{"formula": "bare Al(111) slab", "case": "C atom (bonded to 3 H and Si; one of 3 alike) of intact adsorbed SiMe3(NMe2), areal coverage of 0.91 per square nanometer", "xc": "r²SCAN ΔSCF on r²SCAN+rVV10 geometries", "remark": "its lab check passed, but had no case like this; the hole is probably overscreened in this small cell", "core-level C 1s binding energy (from the Fermi level, calibrated to one measured line) [eV]": 285.10}
{"formula": "cubic rhodium metal (Rh)", "sg": "Fm-3m", "case": "free-standing 0.44 nm thick (111) film, 2 monolayers", "xc": "RPBE on rescaled r²SCAN geometries", "remark": "not checked against measurements; the relaxation wasn't fully converged", "excess energy over the bulk crystal (0 K) [eV/atom]": 0.715, "excess energy per nominal surface area (0 K) [J/m²]": 1.78}